Computed values

Q: What does DFT-r2SCAN give for Bi at the Te position (4-fold site) in Sc4GeTe4 in C2/m, no. 12 (1-in-24 replacement)?
A: The substitution energy is 2.14 eV.

Q: What does DFT-r2SCAN give for Hf at the Cu position in CuMoO4-III in P-1, no. 2 (1-in-4 replacement) (remark: not the ground state; doubtful)?
A: The substitution energy is -8.00 eV.

Q: What does MS1 give for Sb substituting for S in Mg4STe3 in Pmn21 (1 in 4) (remark: doubtful: it includes the strain energy of another functional's geometry)?
A: The substitution energy is 3.83 eV.

Task: estimate the PET-OMAD-S (machine-learned potential) result for Hg at the Ag position in La2AgP2O in C2/m, no. 12 (1-in-6 replacement).
Answer: substitution energy 0.57 eV

Task: estimate the DFT-r2SCAN result for Mg at the Na position in NaAgF6 in R-3, no. 148 (1-in-4 replacement).
Answer: substitution energy -4.03 eV

Task: estimate the mBEEF result for W at the Ti position in TiNb2Ga4 in I4/mmm, no. 139 (1-in-4 replacement) (remark: doubtful: it includes the strain energy of another functional's geometry).
Answer: substitution energy 2.76 eV

Task: estimate the DFT-HSE06 result for S substituting for Se in NiSeO4 in Cmcm (1 in 6) (remark: doubtful: it includes the strain energy of another functional's geometry).
Answer: substitution energy -3.50 eV

Task: estimate the vdW-DF3-opt1 result for Li substituting for Zn (site 2 of 3) in Ba2Zn4In3Sn in P-4m2 (1 in 16) (remark: doubtful: it includes the strain energy of another functional's geometry).
Answer: substitution energy -0.15 eV